DFT results

When the (001) surface plane of Ir5Sc6Mg (Immm) (13.7 Å thin film) is calculated with PBEsol, the work function is 3.82 eV.

When a neutral C interstitial in AlB2-type NbB2 (P6/mmm) (24-atom cell, Nb-rich) is calculated with optB88-vdW (remark: doubtful: it includes the strain energy of another functional's geometry), the defect formation energy is 6.39 eV.

When the (11-20) surface plane of Ni3Pd4Co (P3m1) (6.6 Å thin film) is calculated with HSE06 (remark: doubtful: it includes the strain energy of another functional's geometry), the surface energy is 1.29 J/m².

We ran HSE06 on the (110) surface plane of La4SrSe5 (I4/mmm) (9.1 Å thin film) and found that its calculated band gap is 0.00 eV.

When the (010) surface plane of Al3InSb4 (Cm) (6.6 Å thin film) is calculated with HSE06, the ionization potential is 5.23 eV.

We ran r²SCAN on a neutral Rb vacancy defect in Mg4RbP2As (P4/mmm) (pure-element reservoirs, 32-atom supercell) and found that its defect formation energy is 3.30 eV.

We ran HSE06 on a substitutional Rh impurity at the Co site in Co2MnScC (P2/m) (1-in-12 replacement) and found that its density of states within about 0.4 eV of the Fermi level is 0.211 states/eV per atom, its spin polarisation near the Fermi level is 27.53 %, its net spin moment of the cell is 34.02 μB and its largest spin moment on one atom is 3.116 μB.

When beta-PbLi (Pm-3m) is calculated with HSE06, the density of states within about 0.4 eV of the Fermi level is 0.310 states/eV per atom.

When the (10-10) surface plane of AlNiPdHf (P-3m1) (10.8 Å thin film) is calculated with MACE-MPA-0 (machine-learned potential), the surface energy is 2.08 J/m².

We ran PBEsol on Au substituting for Pt (site 1 of 3) in Sr2HfPt4Ge3 (C222) (1 in 12) and found that its density of states within about 0.4 eV of the Fermi level is 0.555 states/eV per atom.

We ran HSE06+D3(BJ) on a substitutional N impurity at the O site (site 4 of 6) in VO3 (C2/m) (1-in-24 replacement) and found that its calculated gap between filled and empty levels is 0.853 eV, its net spin moment of the cell is 5 μB and its largest spin moment on one atom is 0.655 μB.

We ran MACE-MPA-0 (machine-learned potential) on the (001) surface plane of TiAl2SrO6 (C2/c) (8.3 Å thin film) and found that its surface energy is 0.98 J/m².

When the (11-20) surface plane of U2PN2 (P-3m1) (7.5 Å thin film) is calculated with r²SCAN (remark: doubtful), the work function is 2.97 eV.

When a substitutional Sb impurity at the Ge site (site 7 of 7) in SnSi6Ge7 (Cm) (1-in-21 replacement) is calculated with MS-PBEl, the calculated widest gap near the Fermi level is 0.576 eV and the calculated gap between filled and empty levels is 0.000 eV.

When the (010) surface plane of Au3Ge2 (P-1) (10.5 Å thin film) is calculated with LDA, the work function is 4.77 eV.

When HfNiAs2 (Pnma) is calculated with SevenNet-0 (machine-learned potential) (remark: without LO-TO splitting), the top optical phonon is 231 cm⁻¹.